DFT results

## O-vacancy defect near the interface of an amorphous Al$_{2}$O$_{3}$ film on amorphous InGaZn$_{4}$O$_{7}$, a-Al$_{2}$O$_{3}$ side, 1.3 Å from interface 2, local coordination 2 Al + 1 In, Fermi level at the valence band maximum of a-InGaZn$_{4}$O$_{7}$, O$_{2}$ molecule reference
HSE06 results
remark: one site in one model; includes a wider rearrangement of the stack; not checked against measurements
ΔH$_{f}$ (q = 0): 4.84 eV

## ZnO (space group P6_3mc) doped with 5.9×10²⁰ cm⁻³ of Ge replacing 1.39% of the Zn atoms, periodically repeated neutral dopants, lattice constants fixed at the undoped r2SCAN values, no SOC
TASK on r²SCAN geometries results
remark: not checked against measurements
carrier group velocity at the Fermi surface divided by that of the pristine host band, corrected for the array's zone folding: 1
unfolded spectral weight at the Fermi level: 93 %
Ge-projected weight of the band at E$_{F}$: 2.4 %
contribution of the replaced host atom to the band at the Fermi surface before doping: 0.6 %

## monoclinic ZrO2 (space group P21/c), F on O's site, charge +1, on the O site with 3 Zr at 2.05 to 2.16 Å, atom: O with 4 Zr at 2.12 to 2.30 Å, 4.3 Å from the defect
PBEsol ΔSCF on r²SCAN geometries results
remark: such values missed their lab check
O 1s core-level shift relative to the same site in the perfect crystal: 0.39 eV
O 1s core-level binding energy shift relative to the average over O sites in the perfect crystal: 0.61 eV

## gas-phase dissociative ionization e⁻ + ZrF4(PMe3) → ZrF4 + PMe3⁺ + 2 e⁻
B2GP-PLYP-D3(BJ)//ωB97X-D3(BJ) results
remark: not checked against measurements
thermochemical threshold at 0 K: 8.64 eV